DFT results

Within HSE06 (partly with r2SCAN force constants) + T-matrix and Boltzmann transport, carbon substituting for oxygen in β-gallium oxide (threefold-coordinated O site (two tetrahedral Ga neighbors), +4 charge state, C relaxed off-site, resembling an interstitial-vacancy pair, free-carrier scattering neglected, defect concentration 1×10²⁰ cm⁻³, directionally averaged) (remark: the same calculation in r2SCAN missed its lab check on dopants that give free carriers; the defect's scattering is probably a little low; rough, as an atom is too loosely held to be harmonic) is found to have a lattice thermal conductivity κ_L at 300 K including only the force-constant perturbation of the defect of 7.80 W/m-K.

Hydrogen at an interstitial site in c-boron arsenide (1E20 defects/cc, defect charge -1, free-carrier scattering off) was studied in HSE06 (partly with r2SCAN force constants) + T-matrix and Boltzmann transport (remark: the same calculation in r2SCAN missed its lab check on dopants that give free carriers; from a small supercell, whose images affect the defect strongly), where its κ_lat at 300 K with boundary scattering (L = 20 nm) equals 20.6 W/m-K, its κ_lat at 300 K with boundary scattering (L = 100 nm) equals 59.6 W/m-K and its κ_lat at 300 K with boundary scattering (L = 1000 nm) equals 124 W/m-K.

Antimony substituting for indium in indium phosphide (1E20 defects/cc, defect charge +2, free-carrier scattering off) was studied in PBEsol (partly with r2SCAN force constants) + T-matrix and Boltzmann transport (remark: the same calculation in r2SCAN missed its lab check on dopants that give free carriers; the defect's scattering is probably a little low), where its lattice thermal conductivity κ_L at 300 K including only the force-constant perturbation of the defect equals 32.7 W/m-K.

Potassium substituting for carbon in 3C-silicon carbide (1E20 defects/cc, defect charge +3, free-carrier scattering off) was studied in PBEsol (partly with r2SCAN force constants) + T-matrix and Boltzmann transport (remark: the same calculation in r2SCAN missed its lab check on dopants that give free carriers; the defect's scattering is probably a little low; may not be converged in the phonon mesh; from a small supercell, whose images affect the defect strongly), where its κ_lat at 300 K with boundary scattering (L = 20 nm) equals 27.4 W/m-K, its κ_lat at 300 K with boundary scattering (L = 100 nm) equals 58.3 W/m-K and its κ_lat at 300 K with boundary scattering (L = 1000 nm) equals 96.8 W/m-K.